Computed values

silicon carbide in #216, C recoil, 4-fold coordinated by Si, 184 atoms in the cell, 0 K, knock-on direction ≈3° from [100] and 52° from an outward bond vector, C atom 4.3 Å ahead and 0.2 Å off that line
functional: r2SCAN molecular dynamics
remark: not checked against measurements
total formation energy of the relaxed defects left by a recoil of 18.8 eV: 11.54 eV
total formation energy of the relaxed defects left by a recoil of 20.6 eV: 11.70 eV

iridium in #225, fully relaxed (111)[-1-12] shear deformation
functional: r2SCAN meta-GGA
change in volume when sheared to 1.4% strain: 0.0 %
change in volume when sheared to 3.5% strain: 0.1 %
change in volume when sheared to 7% strain: 0.3 %
change in volume when sheared to 10.5% strain: 0.7 %
change in volume when sheared to 14% strain: 1.3 %

bare TiN(100) slab, reaction MoCl5 → MoCl5* (between the inhibitors) at a full inhibitor layer of benzotriazole (bound by benzotriazole → C6H4N3* + ½ H2; 5.0 per nm²), less one molecule per cell,, lateral cell area 1.78 nm², under 10 Pa of gas
functional: transition-state theory on optB88-vdW//r2SCAN+rVV10
remark: not checked against measurements; from a constrained structure, not a true saddle; the top may be a constrained point on the way into the layer; with estimated vibrations
log10 k_r (reverse reaction, k_r in s⁻¹) at 400 °C: 2.1

amorphous InGaZnO_x (In/Ga/Zn molar ratio 1/1/2), O atom (bonded to 2 In and 3 Zn; to 2 In and 2 Zn without the defect; 3.31 Å from the defect) at interstitial H (charge +1; as a hydroxyl; nearest metals Zn at 2.2 Å, Zn at 2.4 Å, Zn at 2.5 Å, Ga at 2.5 Å and In at 2.7 Å)
functional: LAK on r2SCAN geometries
remark: such values missed their lab check; a learned potential made the glass
C_Q(¹⁷O): 1.79 MHz

V_O near the orthorhombic HfO2(100)/amorphous SiO2 interface, 0.7 Å into the orthorhombic HfO2 from interface 1, total charge 0, reaction: among the atoms of the O vacancy + H2, a step that breaks O-Si and forms Hf-O and Hf-H
functional: HISS
remark: one path at one site in one model; the start was held apart, and is no minimum; not checked against measurements
initial-state energy relative to the isolated neutral site and gas-phase H2: -0.21 eV

nickel monoaluminide in #221, substrate-free layer, 0.72 nm thick, parallel to the (100) plane, 5 atomic layers, Al-terminated on both sides, ordered H adlayer of 6.1 atoms/nm² on the top surface
functional: r2SCAN meta-GGA
relaxed interlayer distance between layers 1 and 2 from the top: 1.348 Å
relaxed interlayer distance between layers 2 and 3 from the top: 1.494 Å
relaxed interlayer distance between layers 3 and 4 from the top: 1.492 Å

gas-phase dissociation PH2(OEt) → PH2 + OEt
functional: r2SCAN-D4//ωB97X-D3(BJ)
remark: not checked against measurements; a structure keeps a stray imaginary mode
bond cleavage energy at 0 K: 3.05 eV

gas-phase dissociation ZnCl2(thf) → ZnCl2 + THF, thf: tetrahydrofuran
functional: B2GP-PLYP-D3(BJ)//ωB97X-D3(BJ)
remark: not checked against measurements
bond cleavage energy at 0 K: 0.84 eV

wet-etch step in which aqueous HF2⁻ and NH4⁺ together break the Si-O bond of the SiO2 model Si(OSiH3)2F-OSiH3, associative route in 1 M pre-associated etchant with 3 extra explicit solvent waters
functional: PBE0-D3(BJ)/SMD//B3LYP-D4
remark: this method missed its lab check
ΔG‡(25 °C, largest rise from reactants or any earlier minimum): 60.4 kJ/mol
base-10 logarithm of the per-bond Eyring rate in s⁻¹ at 25 °C and a pre-associated etchant concentration of 1 mol L⁻¹: 2.2

gaseous TaHF4, name: tetrafluorohydridotantalum
functional: ωB97X-D3(BJ)
θ_max(F–Ta–H): 117 degrees

amorphous In-Ga-Zn oxide (In:Ga:Zn = 3:1:2), In atom (bonded to 5 O; 2.86 Å from the defect) at interstitial H (charge +1; as a hydroxyl; nearest metals In at 2.4 Å, In at 2.6 Å, In at 2.8 Å, In at 2.9 Å and In at 3.4 Å)
functional: HSE06 on r2SCAN geometries
remark: such values missed their lab check, which had only other elements; a learned potential made the glass; the sign means little, as η is near 1
¹¹⁵In NMR quadrupolar coupling parameter C_Q: 126 MHz

Ge•(Si₂Ge) dangling bond near the relaxed Si0.75Ge0.25(001)/SiO2 boundary, 0.9 Å into the Si0.75Ge0.25 from interface 1, total charge +1, reaction: Ge-H + H on an anion → bare Ge + H2
functional: r2SCAN + harmonic transition-state theory
remark: one path at one site in one model; only H's modes are counted; no tunnelling; the same calculation in HSE06 missed its lab check
hydrogen/deuterium rate ratio of the back reaction at 125 °C: 2.0
hydrogen/deuterium rate ratio of the back reaction at 400 °C: 2.0

layered hexagonal AlN doped with 33.3 cat% Cr, held flat, σ = 0, single SQS configuration, Al32Cr16N48
functional: r2SCAN meta-GGA
remark: not checked against measurements; a structure has almost no gap, so the k-mesh may be too coarse; an electronic state is unsure; sensitive to the k-mesh or electronic state
energy difference from the wurtzite phase, E − E_wurtzite: 33.2 meV per formula unit

Ge1 In4 La3 in #140, at the r2SCAN equilibrium geometry
functional: r2SCAN meta-GGA
average carrier speed at the Fermi level: 3.10 ×10⁵ m/s

clean (110) surface of RuAl, C atom (in C12H13Ru; bonded to H and 2 C, and to 2 Ru of the surface) of reacted (benzene)(1,3-cyclohexadiene)ruthenium (split into C12H13Ru (on Al and Ru) and H (on Ru)), coverage 1.00 × 10¹⁴ cm⁻²
functional: r2SCAN ΔSCF on r2SCAN+rVV10 geometries
remark: its lab check passed, but had no case like this; other products may be lower
C 1s core-electron binding energy (CEBE) from E_F on a scale anchored to one measured line: 284.71 eV

H/Si(001)-(2×1) with one subsurface P atom under the active site, reaction BH3(g) + H* → BH2* + H2(g) (exchange with a surface group; the two bonds swap partners) at a surface Si atom, in-plane supercell area 2.36 nm²
functional: rev-vdW-DF2//r2SCAN+rVV10
remark: not checked against measurements; a higher saddle may lie on the way; a state may be no true minimum; the saddle covers only a later part of the step
reverse reaction barrier relative to the adsorbed product state: 0.14 eV

bilayer of WSSe (S-W-Se from the bottom) on MoSSe (Se-Mo-S from the bottom) sliding from AbA BaB to AbA CbC stacking, stacking written from the bottom layer up, anion sites capitalized, lattice mismatch fully accommodated by strain
functional: optB86b-vdW
remark: not checked against measurements
a-axis lattice constant: 3.229 Å
change in the potential step ΔV = V(vacuum above) − V(vacuum below): 3.7 mV
switchable 2D polarisation (half the magnitude of the change in vertical dipole per unit area): 0.017 pC/m

bare α-quartz SiO2(0001), closed by siloxane bridges, etch step (*O)4Si + HF(g) + HF(g) → (*O)3SiF + *OH + HF(g) (HF breaking the Si-O back bond, with a second HF as the proton's relay), A_cell = 1.44 nm²
functional: RPBE//r2SCAN+rVV10
remark: r2SCAN+rVV10 missed its lab check on barriers; a higher saddle may lie on the way; a lower path may exist
ΔE‡ relative to the adsorbed reactants: 3.84 eV
transition state energy E_TS referenced to the free reactants: 3.66 eV
activation energy of the reverse reaction starting from the adsorbed products: 3.47 eV

non-crystalline HfO2 layer over a non-crystalline In3GaZn2O8 underlayer, O atom (bonded to 1 H at 0.97 Å, 2 Hf at 2.17 to 2.27 Å and 1 Zn at 2.22 Å; bonded to the added H; 1.2 Å into the amorphous HfO2 from the interface) at an O vacancy with added H (charge +1; 0.4 Å into the amorphous HfO2 from the interface) in a stack
functional: HSE06 ΔSCF
remark: atoms' shifts narrowly missed their lab check; one small model of the interface; atoms move off their sites; the passivant doesn't stay bonded at the defect; includes this model's interface dipole
oxygen 1s binding energy minus its average over the interior of the amorphous In3GaZn2O8 lacking the defect: 1.29 eV

reaction Ti(N(CH3)2)3(Cp)* → Ti(cyclo[CCHCHCHCH])(N(CH3)2)3* + H* on Si-terminated C49-TiSi2(021) (axes a < c < b)
functional: harmonic transition-state theory on RPBE//rev-vdW-DF2
log10 of the reverse rate constant in s⁻¹ at 300 °C, per site at unit coverages: 3.7
log10 of the reactive uptake coefficient per gas-surface collision at T = 300 °C: -24.7

ion-pair process e⁻ + PtBr2(CO)2 → [PtBr2(CO)]⁻ + [CO]⁺ + e⁻ (gas phase)
functional: r2SCAN-D4//ωB97X-D3(BJ)
remark: not checked against measurements
thermochemical reaction threshold ΔE(0 K): 12.54 eV

adsorbed cyclo[C(CH(CH3)2)CH2CH2C(CH3)CHCH] on the Ru(10-11) surface
functional: optB88-vdW//rev-vdW-DF2
remark: the same calculation in rev-vdW-DF2 missed its lab check; some starts fell apart, so it may be short-lived
binding energy to the surface (negative if bound): -2.78 eV
E_form using CH4 gas and H2 gas as references: 5.85 eV

Sb-doped ZnO (P63mc, 6.25% of Zn sites substituted, 2.6×10²¹ cm⁻³), periodic array of neutral dopants, at the undoped r2SCAN lattice, site symmetry 1, no spin-orbit coupling
functional: r2SCAN meta-GGA
remark: not checked against measurements; another form is close in energy, and other methods may prefer it
ΔE_VBM (doped minus undoped, host cores aligned): -0.006 eV
VBM spectral weight: 71 %
Sb share of the VB edge: 0.5 %
shift of the conduction band minimum on doping, referenced to the host atomic cores: 0.685 eV
Bloch spectral weight of the CB edge: 65 %
Sb character of the CBM: 13 %

dinickel silicide in #62
functional: HSE06 hybrid DFT
remark: not checked against measurements
resistivity–mean free path product for transport along a, constant-λ approximation: 10.9 ×10⁻¹⁶ Ω m²
ρλ along the b axis at constant λ: 12.3 ×10⁻¹⁶ Ω m²
ρλ along the c axis at constant λ: 12.8 ×10⁻¹⁶ Ω m²
direction-averaged ρ₀λ product (constant mean free path approximation): 11.9 ×10⁻¹⁶ Ω m²

amorphous InGaZnO_x (In/Ga/Zn molar ratio 2/1/2), O atom (neighbours Ga at 1.88 Å (which has 4 O), Zn at 2.07 Å (4 O), In at 2.25 Å (6 O), In at 2.37 Å (5 O); 2.31 Å from the defect) at an O vacancy (charge +2; the missing O was bonded to 2 In and 1 Zn; nearest metals In at 2.1 Å, In at 2.4 Å, Zn at 2.7 Å, Ga at 3.1 Å and Zn at 3.4 Å)
functional: r2SCAN with half a core hole
remark: such values missed their lab check; a learned potential made the glass
O K-edge onset energy relative to that of the same atom in the defect-free cell: -1.78 eV
shift of the intensity-weighted mean energy of the O K-edge absorption vs. the same atom with the defect absent: -0.58 eV

hydroxylated (0001) surface of α-Al2O3 with a bridging OH density of 15.3 nm⁻², Ti atom (bonded to 4 Br, and to 3 O of the surface) of intact adsorbed TiBr4, coverage 0.73 × 10¹⁴ cm⁻²
functional: r2SCAN ΔSCF on r2SCAN+rVV10 geometries
remark: not checked against measurements; less sure, as electrons probably drifted into a level that the hole pulls down; less sure for a transition metal in a compound
Ti 2p3/2 BE shift from Ti with 4 bonded Br neighbors in TiBr4 vapor: -2.28 eV
screening contribution to the Ti 2p3/2 binding energy shift with respect to Ti bound to 4 Br atoms in gaseous TiBr4: -1.37 eV

gas-phase reaction [ZnHI]2 → 2 ZnHI
functional: r2SCAN-D4//PBE0-D3(BJ)
remark: not checked against measurements
dissociation enthalpy (T = 298 K): 65.9 kJ/mol

vapor-phase Co(CO)(NO)(PH3) splitting into neutral Co(CO)(PH3) and NO fragments
functional: CCSD(T)//ωB97X-D3(BJ)
remark: not checked against measurements; some of this molecule's thresholds have a large triples correction
bond cleavage energy at 0 K: 1.85 eV

clean (111) surface of copper, reaction HfCl4 → HfCl3* + Cl* at a full inhibitor layer of 2,2,6,6-tetramethyl-3,5-heptanedione (enol) (bound by Hthd → C11H19O2* + ½ H2; 1.3 per nm²), in-plane cell area 1.48 nm²
functional: r2SCAN+rVV10
remark: an unconfirmed saddle; includes a rearrangement of the surface; the inhibitors move aside, over an unknown barrier
Hf–Cl distance between the reacting atoms in the transition state: 3.12 Å
Cl–Cu distance between the reacting atoms in the transition state: 2.31 Å

(011)-oriented iridium monosilicide surface in #62, outer planes as cut: Si2/Ir2/Ir2/Si2 at depths of 0.0/0.8/1.1/1.8 Å, axes: 5.6 × 3.3 × 6.3 Å
functional: rev-vdW-DF2
remark: not checked against measurements
surface energy per unit area: 1.80 J/m2

uncovered (100) face of Si0.5Ge0.5, reconstructed into asymmetric dimers with primitive (2×2) periodicity, C atom (in C2H6Al; bonded to 3 H and Al) of reacted AlMe3 (split into C2H6Al (on Ge and Si) and CH3 (on Si)), coverage 0.82 × 10¹⁴ cm⁻²
functional: HSE06 ΔSCF on r2SCAN+rVV10 geometries
remark: not checked against measurements; one random arrangement of the alloy; other products may be lower
C 1s binding energy shift relative to C bonded to 3 H and Al in gas-phase trimethylaluminum: -0.71 eV

gas-phase dissociative electron attachment e⁻ + MoO2Cl(OMe) → MoO2Cl⁻ + OCH3
functional: ωB97M-V//ωB97X-D3(BJ)
remark: not checked against measurements; unsure, as CCSD(T) disagrees; a ground state's spin is unsure
thermochemical reaction threshold ΔE(0 K): 1.48 eV